[GGA-PBEsol] MoScB2 (space group Amm2, #38): density of states within about 0.2 eV of the Fermi energy = 0.375 states/eV per atom, ⟨vF⟩ = 4.319 10⁵ m/s, arithmetic mean of the Voigt and Reuss shear moduli = 171.5 GPa, aggregate Young's modulus Y (VRH) = 404.9 GPa, νH = 0.180, polycrystalline P-wave velocity = 8.530 km/s
[r²SCAN+SOC] AlZn2Pt (space group P6_3/mmc, #194), neutral missing aluminum atom, supercell size: 32 atoms: density of states within about 0.4 eV of the Fermi energy = 0.257 states/eV per atom
[r²SCAN] (001)-oriented V2SrO6 surface (space group C2/c, #15), 5.6 Å thick film: avg. NN distance rNN = 1.757 Å, slab thickness between the outermost nuclei = 7.359 Å, smallest interatomic separation = 1.596 Å
[GGA-PBEsol] CsBaIrH6 (space group F-43m), (110) surface, 5.8 Å film: ionization potential = 4.01 eV
[r²SCAN] ZrVO4F (space group C2/m), neutral F vacancy, 28-atom cell: mean outward relaxation of the nearest neighbours around the defect = -0.190 Å, greatest distance moved by any host atom = 1.121 Å
[GGA-PBEsol] (100)-oriented Ga2TiZr2 surface (space group P4/mbm, #127), 10.5 Å thick film: net magnetization = 0.25 μB per atom
[GGA-PBEsol] AlZnY (space group P-62m, #189): cell volume per atom = 19.6 A^3/atom
[HSE] MgPb4Se5 (space group C2/m): formation energy per atom = -0.74 eV atom⁻¹
[r²SCAN+D3(BJ)] (11-20)-oriented Sc2MgO surface (space group R3m, #160), 8.0 Å thick film: WF = 3.26 eV
[GGA-PBEsol] (100)-oriented RhCaSiN surface (space group P4/nmm, #129), 3.9 Å thick film: surface energy σ = 1.40 J m-2
[r²SCAN] MoIr3 (space group P63/mmc), Cr substituting for Mo, 1 in 6: density of states within about 0.4 eV of the Fermi energy = 0.654 states/eV per atom
[HSE] (11-20)-oriented CdCaPH surface (space group P6_3mc, #186), 10.5 Å thick film: surface energy σ = 0.70 J m-2
[PBEsol+DMFT] fluorite-type NiSi2, rhodium substitutional on silicon, 1 out of 32: maximum PM-phase persistent d-shell moment = 0.033 μ_B, instantaneous d-shell moment (maximum over sites) = 1.116 μ_B
[GGA-PBEsol] Ti4EuBa3O10 (space group I4/mmm, #139): cell volume per atom = 13.7 A^3/atom
[r²SCAN] (100)-oriented In4GeS3 surface (space group Pmmn, #59), 5.5 Å thick film: E_vac − E_CBM = 3.99 eV
[r²SCAN] Heusler GaNi2Ta: a-axis length = 5.922 Å, ρ_calc = 11.77 g/cm^3, avg. NN distance rNN = 2.564 Å, smallest interatomic separation = 2.564 Å; vs experimental value: a = 5.933 Å (Cu2MnAl type)
[r²SCAN] Ti2MnIr2CoAl2 (space group P-4m2), neutral Ti vacancy, 32-atom cell (remark: doubtful): density of states within about 0.4 eV of the Fermi energy = 0.399 states/eV per atom, spin polarization ratio near the Fermi energy = 62.36 %, total spin magnetic moment of the cell = 8.001 μ_B, maximum local spin moment = 3.835 μ_B
[HSE] Sb3AsS6, neutral missing sulfur atom (site 5 of 6) in a sheet, 40-site supercell, all Δμ = 0 relative to the elemental phases (remark: doubtful: it includes the strain energy of another functional's geometry): E_form = 1.19 eV
[BEEF-vdW] UPt (space group Cmcm) (remark: doubtful: this method may have relaxed the cell to another structure than the given one): net magnetization = 0.62 μB per atom; vs experimental value: saturation moment per atom = 0.113 μB (CrB type)
[HSE12s] InAlN2 (space group Pna21), (100) surface, 8.6 Å film (remark: doubtful: it includes the strain energy of another functional's geometry): surface energy σ = 1.82 J m-2
[HSE] akimotoite (MgSiO3) (space group R-3), Rh substituting for Mg, 1 in 14 (remark: doubtful: differences from other cells or methods may come from unequal k-meshes, smearings or other settings): maximum local spin moment = 0.787 μ_B
[HSE] (010)-oriented Zn2SrCs2Se4 surface (space group C2/m, #12), 8.4 Å thick film: theoretical VBM–CBM gap = 2.23 eV
[HSE] Sn3RhCa3 (space group C2/m, #12): theoretical VBM–CBM gap = 0.00 eV
[rVV10] SnGeSb4Te8 (space group Pm, #6), neutral missing tellurium atom (site 2 of 8), 28-site supercell, all Δμ = 0 relative to the elemental phases: E_form = 1.48 eV
[r²SCAN+rVV10] Al6Zn2Ni (space group P31m, #157), neutral nickel on the aluminum site (4-fold site), 27-site supercell, all Δμ = 0 relative to the elemental phases: E_form = -0.22 eV
[r²SCAN+D3(BJ)+SOC] (11-20)-oriented PtCaP surface (space group P-6m2, #187), 10.0 Å thick film (remark: doubtful: it includes the strain energy of another functional's geometry): surface energy σ = 1.50 J m-2
[rev-vdW-DF2] Y5Rh2Pt (space group Fmmm), neutral Y interstitial, 32-atom cell: density of states within about 0.4 eV of the Fermi energy = 0.830 states/eV per atom
[PBEsol+DMFT] HfMoO4 (space group Cmmm): maximum PM-phase persistent d-shell moment = 1.803 μ_B, instantaneous d-shell moment (maximum over sites) = 2.169 μ_B
[rVV10+U] wolframite-type NbInO4, zinc substitutional on indium, 1 out of 4: total spin magnetic moment of the cell = 0.998 μ_B, maximum local spin moment = 0.127 μ_B
[HSE] Y3RhPd2Sn3 (space group P-62m), (10-10) surface, 13.0 Å film: theoretical VBM–CBM gap = 0.00 eV
[HSE] Cu4PtLa (space group P-6m2, #187), cobalt substitutional on platinum, 1 out of 6: density of states within about 0.4 eV of the Fermi energy = 0.380 states/eV per atom
[HSE] VScSb (space group Pnma, #62) (remark: doubtful: it includes the strain energy of another functional's geometry): formation energy per atom = -0.66 eV atom⁻¹